When polar orthorhombic Hf₀.₅Zr₀.₅O₂ with Ti substituting for 12.5% of the cations ((111) film at +2% biaxial strain, one quasi-random Hf14Zr14Ti4O64 cell, uniform polarization reversal through the tetragonal structure) is calculated with HSE06 on r2SCAN+rVV10 geometries (remark: not checked against measurements), the energy barrier for polarization reversal is 38.5 meV per formula unit. When Fe-substituted wurtzite GaN (8.33% cation-site substitution) (stress-free, one quasi-random Ga44Fe4N48 cell, lowest unconstrained path found for polarization reversal in 48 formula units) is calculated with r2SCAN (remark: not checked against measurements), the energy barrier for polarization reversal is 114.1 meV per formula unit. We ran PBEsol on Pca2₁ Hf₀.₅Zr₀.₅O₂ with 3.12% Be on cation sites, compensated by vacancies on 1.56% of O sites ((001) film at -2% biaxial strain, one quasi-random Zr16Hf15BeO63 cell, uniform polarization reversal with oxygen crossing the cation planes, through Pbcm) (remark: not checked against measurements) and found that its energy barrier for polarization reversal is 120.5 meV per formula unit, its energy offset of the reversed-polarization state from the starting state, without dopant migration is 4.6 meV per formula unit and its Psp (half the switching charge along c) is 65.1 μC cm⁻². We ran r2SCAN on Zn-substituted wurtzite BeO (4.17% cation-site substitution) (stress-free, one quasi-random Be46Zn2O48 cell, lowest unconstrained path found for polarization reversal in 48 formula units) (remark: not checked against measurements) and found that its energy barrier for polarization reversal is 53.8 meV per formula unit. When wurtzite Al0.75Sc0.25N with Si on 6.25% of the cation sites and compensating vacancies on 2.08% of the cation sites ((0001) film at -2% biaxial strain, one quasi-random Al32Sc12Si3N48 cell, lowest unconstrained path found for polarization reversal in 48 formula units) is calculated with r2SCAN (remark: not checked against measurements), the energy barrier for polarization reversal is 70.3 meV per formula unit. When wurtzite AlN with O on 6.25% of the anion sites and compensating vacancies on 2.08% of the cation sites ((0001) film at +1% biaxial strain, Al47N45O3 cell, uniform polarization reversal through the layered hexagonal structure) is calculated with r2SCAN+rVV10 (remark: not checked against measurements), the energy barrier for polarization reversal is 330.2 meV per formula unit and the energy offset of the reversed-polarization state from the starting state, without dopant migration is 0.0 meV per formula unit. We ran r2SCAN on polar orthorhombic (Pca21) HfO2 with La on 6.25% of the cation sites and V on 6.25% of the cation sites (stress-free, one quasi-random Hf28La2V2O64 cell, uniform polarization reversal with the polar and spacer layers swapping roles) (remark: not checked against measurements; another path to the same state is lower) and found that its energy barrier for polarization reversal is 21.9 meV per formula unit. We ran LDA on polar orthorhombic HfO₂ with Ti substituting for 6.25% of the cations ((001) film at +1% biaxial strain, one quasi-random Hf30Ti2O64 cell, uniform polarization reversal with the polar and spacer layers swapping roles) (remark: not checked against measurements) and found that its energy barrier for polarization reversal is 41.2 meV per formula unit, its energy offset of the reversed-polarization state from the starting state, without dopant migration is 0.0 meV per formula unit and its Psp (half the switching charge along c) is 54.0 μC cm⁻².